low-density a-InGaZnO₄ model with ρ = 5.24 g·cm⁻³, Zn atom (neighbours O at 1.87, 1.88 and 1.90 Å; nearest metal Ga at 2.83 Å; 2.78 Å from the defect) at an O vacancy holding one H (charge 0; as H on metal; the missing O was bonded to 2 Ga and 1 Zn; nearest metals Ga at 2.1 Å, Ga at 2.5 Å, Zn at 2.7 Å, Ga at 3.4 Å and In at 3.4 Å) by r2SCAN (remark: a learned potential made the glass; this form is never the stable one in HSE06) -> s-orbital spin population in the atom's PAW sphere -0.001 electrons, spin-up minus spin-down p occupancy of the atom's PAW sphere -0.002 electrons, d-projected spin population within the atomic PAW sphere 0.002 electrons
amorphous Ga-Zn oxide (Ga:Zn = 5:1), Ga atom (neighbours O at 1.87, 1.87, 1.88 and 1.91 Å; nearest metal Ga at 3.06 Å; 4.56 Å from the defect) at an O vacancy holding one H (charge 0; as H on metal; the missing O was bonded to 2 Ga and 1 Zn; nearest metals Ga at 1.8 Å, Zn at 2.0 Å, Ga at 2.2 Å, Ga at 2.6 Å and Ga at 2.8 Å) by r2SCAN (remark: a learned potential made the glass; it may ionize in a larger cell; this form is never the stable one in HSE06) -> s-orbital spin population in the atom's PAW sphere 0.012 electrons, spin-up minus spin-down p occupancy of the atom's PAW sphere 0.007 electrons, d-projected spin population within the atomic PAW sphere 0.002 electrons